Q: What does r2SCAN with independent particles and PBE0's gap, at long wavelengths give for calcium lutetium oxide (CaLu2O4) [Cmcm, orthorhombic] (gap: own, wavelength: 589, thickness: 500)?
A: The index of refraction n(λ → ∞) at the independent-particle level is 1.89 and the independent-particle birefringence Δn in the long-wavelength limit is 0.063.

Q: What does r2SCAN with independent particles and HSE06's gap, at long wavelengths give for ZrSiO4 [I41/amd] (gap: HSE06, wavelength: 589, thickness: 500)?
A: The index of refraction n(λ → ∞) at the independent-particle level is 1.89 and the independent-particle birefringence Δn in the long-wavelength limit is 0.057.
In the lab, ZrSiO4 (I41/amd) shows a refractive index of 1.94 (zircon, single crystal, at 589 nm) and a size of the birefringence of 0.055 (zircon, at 589 nm).

Q: What does r2SCAN with independent particles and HSE06's gap, at long wavelengths give for scheelite SrWO4 [I41/a, tetragonal] (gap: HSE06, wavelength: 589, thickness: 500)?
A: The index of refraction n(λ → ∞) at the independent-particle level is 1.91 and the independent-particle birefringence Δn in the long-wavelength limit is 0.030.
In the lab, it shows a refractive index of 1.8807 (scheelite, single crystal, at 632.8 nm, along c, minimum deviation prism).

Task: estimate the r2SCAN+U with independent particles and HSE06's gap, at long wavelengths result for manganese oxide (Mn5O8) [C2/m, monoclinic] (gap: HSE06, wavelength: 193, thickness: 500).
Answer: index of refraction n(λ → ∞) at the independent-particle level 2.47 and independent-particle birefringence Δn in the long-wavelength limit 0.173

Task: estimate the r2SCAN with independent particles and HSE06's gap, at long wavelengths result for NaGaTeO5 [C2/c, monoclinic] (gap: HSE06, wavelength: 589, thickness: 500).
Answer: index of refraction n(λ → ∞) at the independent-particle level 1.778 and independent-particle birefringence Δn in the long-wavelength limit 0.015

Q: What does r2SCAN with independent particles and HSE06's gap, at long wavelengths give for rutile GeO2 [P42/mnm] (gap: HSE06, wavelength: 589, thickness: 500)?
A: The index of refraction n(λ → ∞) at the independent-particle level is 1.91 and the independent-particle birefringence Δn in the long-wavelength limit is 0.076.
When GeO2 (P42/mnm) is measured, the refractive index is 2.016 (crystalline, 6-coordinated Ge, at 589 nm, mean over crystal directions if anisotropic). When GeO2 (hexagonal, P3121) is measured, the size of the birefringence is 0.04.

Task: estimate the r2SCAN with independent particles and HSE06's gap, at long wavelengths result for BaSrLuBiO6 [Pc, monoclinic] (gap: HSE06, wavelength: 302, thickness: 500).
Answer: index of refraction n(λ → ∞) at the independent-particle level 2.05 and independent-particle birefringence Δn in the long-wavelength limit 0.011

Q: What does r2SCAN with independent particles and r2SCANh's gap, at long wavelengths give for Ag2ZnSiSe4 [I-4, tetragonal] (gap: own, wavelength: 589, thickness: 500)?
A: The index of refraction n(λ → ∞) at the independent-particle level is 2.569 and the independent-particle birefringence Δn in the long-wavelength limit is 0.055.